DFT results

At the scalar-relativistic r2SCAN level, a pair of neutral Na and Nb atoms in vacuum (lowest electronic state found, positive when Nb carries the partial positive charge) shows a dipole moment at R = 1.1 Å of -0.61 D, a dipole moment at R = 1.2 Å of -0.35 D, a dipole moment at R = 1.3 Å of -0.18 D, a dipole moment at R = 1.4 Å of -0.07 D, a dipole moment at R = 1.5 Å of -0.01 D and a dipole moment at R = 1.6 Å of 0.01 D.
At the ωB97M-V without VV10//ωB97X-D3(BJ) level, gaseous Ni(CO)3(PH3) (name: tricarbonyl(phosphine)nickel) shows a dipole moment of 2.55 D.
At the scalar-relativistic r2SCAN level, a pair of neutral Ni and Ru atoms in vacuum (lowest electronic state found, positive when Ru carries the partial positive charge) shows a dipole moment at R = 0.3 Å of -1.09 D, a dipole moment at R = 0.35 Å of 1.53 D, a dipole moment at R = 0.4 Å of 2.11 D, a dipole moment at R = 0.45 Å of 2.27 D, a dipole moment at R = 0.5 Å of 3.54 D and a dipole moment at R = 0.6 Å of 2.36 D.
According to ωB97M-V without VV10//ωB97X-D3(BJ), gaseous SiHFClI (name: chlorofluoroiodosilane) has a dipole moment of 0.99 D.
At the ωB97M-V without VV10//ωB97X-D3(BJ) level, gaseous Si(CF3)2 (name: bis(trifluoromethyl)silicon) shows a dipole moment of 2.11 D.
At the PBE0-D3(BJ) level, gaseous Hf(vinyl)(OMe)3 shows a dipole moment of 1.90 D, an energy of the highest occupied molecular orbital of -7.19 eV, a calculated E<sub>gap</sub> (HOMO-LUMO) of 6.84 eV, a zero-point vibrational correction of 433.3 kJ/mol, a standard entropy S° at 298 K of 536 J/(mol K) and an ω of the strongest IR band (harmonic) of 1224 cm-1.
At the scalar-relativistic r2SCAN level, an isolated pair of neutral Si and Fe atoms (lowest electronic state found, positive if the Fe end is positive) shows a dipole moment at R = 0.5 Å of 0.55 D, a dipole moment at R = 0.6 Å of 2.86 D, a dipole moment at R = 0.7 Å of 1.96 D, a dipole moment at R = 0.8 Å of 2.36 D, a dipole moment at R = 0.9 Å of 2.44 D and a dipole moment at R = 1 Å of 3.57 D.
At the scalar-relativistic r2SCAN level, a pair of neutral K and Bi atoms in vacuum (lowest electronic state found, positive when Bi carries the partial positive charge) shows a dipole moment at R = 2.2 Å of -6.84 D, a dipole moment at R = 2.4 Å of -7.47 D, a dipole moment at R = 2.6 Å of -8.17 D, a dipole moment at R = 2.8 Å of -7.66 D and a dipole moment at R = 3 Å of -8.24 D.
According to PBE0-D3(BJ), gaseous Li(NEt2) has a dipole moment of 4.89 D, an energy of the highest occupied molecular orbital of -4.25 eV, a calculated E<sub>gap</sub> (HOMO-LUMO) of 3.21 eV, a zero-point vibrational correction of 358.8 kJ/mol, a standard entropy S° at 298 K of 354 J/(mol K) and an ω of the strongest IR band (harmonic) of 2884 cm-1.
According to PBE0-D3(BJ), gaseous ZnF(OH) has a dipole moment of 1.91 D, an energy of the highest occupied molecular orbital of -8.88 eV, a calculated E<sub>gap</sub> (HOMO-LUMO) of 7.34 eV, a zero-point vibrational correction of 38.8 kJ/mol, a standard entropy S° at 298 K of 276 J/(mol K) and an ω of the strongest IR band (harmonic) of 778 cm-1.
At the ωB97M-V without VV10//ωB97X-D3(BJ) level, gaseous GaCl2(dmae) (name: dichloro(2-dimethylaminoethoxo)gallium) shows a dipole moment of 6.84 D.
At the scalar-relativistic r2SCAN level, an isolated pair of neutral Sb and Hf atoms (lowest electronic state found, positive if the Hf end is positive) shows a dipole moment at R = 0.9 Å of 5.29 D, a dipole moment at R = 1 Å of 5.13 D, a dipole moment at R = 1.1 Å of 2.26 D, a dipole moment at R = 1.2 Å of 2.42 D, a dipole moment at R = 1.3 Å of 2.39 D and a dipole moment at R = 1.4 Å of 2.18 D.
At the ωB97X-D3(BJ) level, gaseous RhH(CH3O)Cl(CO)2 shows a dipole moment of 3.94 D.
According to PBE0-D3(BJ), gaseous GeMe3(OSiH3) has a dipole moment of 2.19 D, an energy of the highest occupied molecular orbital of -7.88 eV, a calculated E<sub>gap</sub> (HOMO-LUMO) of 7.51 eV, a zero-point vibrational correction of 365.6 kJ/mol, a standard entropy S° at 298 K of 447 J/(mol K) and an ω of the strongest IR band (harmonic) of 1013 cm-1.
According to scalar-relativistic r2SCAN, a pair of neutral Mg and Hg atoms in vacuum (lowest electronic state found, positive when Hg carries the partial positive charge) has a dipole moment at R = 0.6 Å of -0.13 D, a dipole moment at R = 0.7 Å of 0.79 D, a dipole moment at R = 0.8 Å of 2.19 D, a dipole moment at R = 0.9 Å of 0.04 D, a dipole moment at R = 1 Å of 0.18 D and a dipole moment at R = 1.1 Å of -1.00 D.
According to PBE0-D3(BJ), gaseous TiCl3 has an electric dipole moment of 0.00 D, a HOMO level of -7.67 eV, a calculated ΔE<sub>HOMO</sub>-LUMO of 4.49 eV, a vibrational energy at 0 K of 9.9 kJ/mol and a standard entropy S° at 298 K of 333 J/(mol K).